r2SCAN+rVV10 run on Fm-3m Au (111) deposited on R-3m Al4C3 (0001) finished: smallest cross-interface atomic separation = 2.51 angstrom, dipole-induced potential shift at the interface = 1.37 eV
r2SCAN+rVV10 run on Pm-3m TmTl (111) deposited on Fm-3m Rb2Te (111) finished: smallest cross-interface atomic separation = 3.12 angstrom, dipole-induced potential shift at the interface = 2.13 eV